First-principles data

[DFT (PBEsol)] Co (P63/mmc), under equibiaxial tensile strain in the (0001) plane, relaxed along the normal: mean in-plane Cauchy stress at a biaxial strain of 12% = 28.1 GPa, mean in-plane Cauchy stress at a biaxial strain of 14% = 27.8 GPa, mean in-plane Cauchy stress at a biaxial strain of 16% = 26.2 GPa
[DFT (r2SCAN)] cadmium telluride (CdTe) (F-43m), under equibiaxial tensile strain in the (110) plane, relaxed along the normal: mean in-plane Cauchy stress at a biaxial strain of 0.8% = 0.53 GPa, mean in-plane Cauchy stress at a biaxial strain of 2% = 1.30 GPa, mean in-plane Cauchy stress at a biaxial strain of 4% = 2.56 GPa, mean in-plane Cauchy stress at a biaxial strain of 6% = 3.71 GPa, mean in-plane Cauchy stress at a biaxial strain of 8% = 4.70 GPa, mean in-plane Cauchy stress at a biaxial strain of 10% = 5.50 GPa
[DFT (r2SCAN)] lithium niobium oxide (LiNbO3) (R3c), structure type LiNbO3, equal biaxial tensile strain parallel to (11-20), stress-free along the normal (remark: past the first instability in r2SCAN): mean in-plane Cauchy stress at a biaxial strain of 8% = 12.2 GPa, mean in-plane Cauchy stress at a biaxial strain of 10% = 12.9 GPa, mean in-plane Cauchy stress at a biaxial strain of 12% = 13.3 GPa, mean in-plane Cauchy stress at a biaxial strain of 13.3% = 13.5 GPa, mean in-plane Cauchy stress at a biaxial strain of 14% = 13.4 GPa, mean in-plane Cauchy stress at a biaxial strain of 15% = 13.0 GPa
[DFT (PBEsol)] intermetallic PtAl2 (Fm-3m), fluorite lattice, stretched by the same strain in all directions in the (100) plane, thickness free to change (remark: past the first instability in r2SCAN): mean in-plane Cauchy stress at a biaxial strain of 24% = 23.7 GPa, mean in-plane Cauchy stress at a biaxial strain of 26% = 23.7 GPa, mean in-plane Cauchy stress at a biaxial strain of 28% = 23.6 GPa, mean in-plane Cauchy stress at a biaxial strain of 30% = 23.3 GPa, mean in-plane Cauchy stress at a biaxial strain of 32% = 22.8 GPa
[DFT (PBEsol)] zirconium nitride (ZrN) (Fm-3m), under equibiaxial tensile strain in the (100) plane, relaxed along the normal: mean in-plane Cauchy stress at a biaxial strain of 0.8% = 4.86 GPa, mean in-plane Cauchy stress at a biaxial strain of 2% = 11.3 GPa, mean in-plane Cauchy stress at a biaxial strain of 4% = 20.1 GPa, mean in-plane Cauchy stress at a biaxial strain of 6% = 26.6 GPa, mean in-plane Cauchy stress at a biaxial strain of 8% = 31.2 GPa
[DFT (PBEsol)] indium arsenide (InAs) (F-43m), under equibiaxial tensile strain in the (100) plane, relaxed along the normal: mean in-plane Cauchy stress at a biaxial strain of 0.8% = 0.57 GPa, mean in-plane Cauchy stress at a biaxial strain of 2% = 1.38 GPa, mean in-plane Cauchy stress at a biaxial strain of 4% = 2.58 GPa, mean in-plane Cauchy stress at a biaxial strain of 6% = 3.60 GPa, mean in-plane Cauchy stress at a biaxial strain of 8% = 4.50 GPa, mean in-plane Cauchy stress at a biaxial strain of 10% = 5.26 GPa
[RPBE] WC (P-6m2), WC-type structure, in biaxial tension in (10-10), equal strains in the plane, free along its normal: mean in-plane Cauchy stress at a biaxial strain of 0.8% = 6.60 GPa, mean in-plane Cauchy stress at a biaxial strain of 2% = 15.8 GPa, mean in-plane Cauchy stress at a biaxial strain of 4% = 29.2 GPa, mean in-plane Cauchy stress at a biaxial strain of 6% = 40.2 GPa, mean in-plane Cauchy stress at a biaxial strain of 8% = 49.0 GPa, mean in-plane Cauchy stress at a biaxial strain of 10% = 55.5 GPa